{"formula": "reaction 4 Zn(C2H5)2(g) + MoBr4(g) → Mo(s) + 4 Zn(C2H5)Br(g) + 4 C2H4(g) + 2 H2(g)", "xc": "ωB97M(2) with measured sublimation enthalpies", "remark": "the same calculation in ωB97M-V missed its lab check", "reaction enthalpy at 298 K [eV]": -1.44}